Calculated properties

With SCAN, we obtain for ordered In₀.₅Ga₀.₅AlS₃ [No. 164] an effective mass of electrons of 0.47 m₀.
Calculations on a sheet of PtSe2 (on the lattice of ZrSe2) with HSEsol yield an IP of 6.34 eV.
With DFT-r2SCAN, we obtain for the Au-Cu-Sn compound Au₃Cu₃Sn₂ [No. 187] (ε_biax = +2% in the (0001) plane) (remark: doubtful) an E_strain of 2.959 meV atom⁻¹.
Calculations on ordered InGa₀.₅Al₀.₅O₃ [No. 187] (ε_biax = -4.5% in the (0001) plane) with DFT-PBE yield a static k value of 12.4.